pristine Mo(110), band of the antisymmetric N-H stretch of NH2 bonded to two Mo (one mode per cell) at the reacting site after the step NH3 → NH2* + H* (NH3 dissociates at a bond to H), 1.1 nm² cell | r2SCAN+rVV10 (remark: not checked against measurements; the product may have lower forms) | IR band intensity per simulation cell (electric field along the surface normal): 0.0 km/mol
the reaction Ni(dmap)* → Ni* + dmap* on Al/Ni-terminated NiAl(110), dmap: 1-dimethylamino-2-propoxide | harmonic transition-state theory on RPBE//rev-vdW-DF2 | log₁₀ of the forward rate constant k_f (s⁻¹) at 200 °C: 3.7 | log₁₀ of the forward rate constant k_f (s⁻¹) at 300 °C: 5.4 | log₁₀ of the forward rate constant k_f (s⁻¹) at 400 °C: 6.6 | log10 of the reverse reaction rate per site in s⁻¹ at unit coverages and 300 °C: 12.0